With LAK, we obtain for AlIn3O6 [R3] (remark: doubtful: it includes the strain energy of another functional's geometry) a formation energy of -2.26 eV per atom.
Calculations on GeSb<sub>2</sub>S<sub>4</sub> [R3m, No. 160] with rev-vdW-DF2 yield a formation energy of -0.33 eV per atom.
With PET-OMat-S (machine-learned potential), we obtain for the Ti-Mo-Co-Al compound TiMoCoAl [F-43m, No. 216] a formation energy of -0.02 eV per atom.
With r²SCAN+D3(BJ), we obtain for magnesium phosphide (Mg<sub>3</sub>P<sub>2</sub>) [P-3m1, No. 164] a formation energy of -0.80 eV per atom. In experiments on Mg3P2 (Ia-3), the formation enthalpy is -464.42 kJ/mol, or -0.96269 eV/atom (298 K).
With PBEsol, we obtain for Y2Pt8GaAl [Cmmm] a formation energy of -0.92 eV per atom.
Calculations on rhodium cobalt silicide (RhCo<sub>3</sub>Si<sub>4</sub>) [R3, No. 146] with PBEsol (remark: doubtful: it includes the strain energy of another functional's geometry) yield a formation energy of -0.71 eV per atom.
With MACE-MPA-0 (machine-learned potential), we obtain for Ge5Si7 [P3m1] a formation energy of 0.02 eV per atom.
With PET-OMAD-S (machine-learned potential), we obtain for tetragonal KZn4As3 [P4/mmm] a formation energy of -0.26 eV per atom.